Calculated properties

We ran HSE06 ΔSCF on r2SCAN+rVV10 geometries on a surface Si atom (bonded to H and 3 Si; 0.3 Å below the adsorbate-free surface's top heavy atom) beside reacted HI (split into I (on Si) and H (on Si)) on clean Si(100)-p(2×2) with buckled dimers (0.85 nm⁻² coverage) (remark: its lab check passed, but had no case like this; other products may be lower) and found that its core-level Si 2p3/2 binding energy (from the vacuum level of the adsorbate-free surface, calibrated to one measured line) is 104.66 eV and its core-level Si 2p3/2 binding-energy shift (relative to the substrate's own line) is 0.37 eV. When a Si atom (in Cl5Si2; bonded to 2 Cl and Si, and to O of the surface) of reacted Si2Cl6 (split into Cl5Si2 (on O) and Cl (on Si)) on dehydrated a-SiO2 (strained, exposed Si sites, 1.4 free OH nm⁻²) (0.69 nm⁻² coverage) is calculated with HSE06 ΔSCF on r2SCAN+rVV10 geometries (remark: its lab check passed, but had no case like this; one small patch, and a learned potential made the glass; the surface is metastable, as it has a lower form; other products may be lower), the core-level Si 2p3/2 binding energy (from the vacuum level of the adsorbate-free surface, calibrated to one measured line) is 108.66 eV and the core-level Si 2p3/2 binding-energy shift (relative to the substrate's own line) is -0.19 eV.